Compound; System; Functional; Remark; log10(kf/s⁻¹) at 200 °C; log10(kf/s⁻¹) at 300 °C; log10(kf/s⁻¹) at 400 °C
dissociation of adsorbed N₂O into adsorbed N₂ and O on Mo(110) at an EtCp precoverage of 2.3 nm⁻²; slab cell with a surface area of 1.75 nm²; harmonic transition-state theory on RPBE//rev-vdW-DF2; "an adsorbed state may be short-lived; it may split as it lands"; 12.7; 12.8; 12.8